Calculated properties

With DFT-r2SCAN, we obtain for a (100) slab of HfZr₂₇Te₂₆ [Amm2, no. 38] a γ_surf of 1.32 J m⁻².
Calculations on a Mn interstitial defect in β-GaS with the study of a defect (r2SCAN+rVV10, against HSE06's band edges) yield a defect formation energy at mid-gap under the most favorable growth conditions of 1.36 eV and an interstitial E_f at EF = Eg/2 (elemental chemical potential) of 0.69 eV.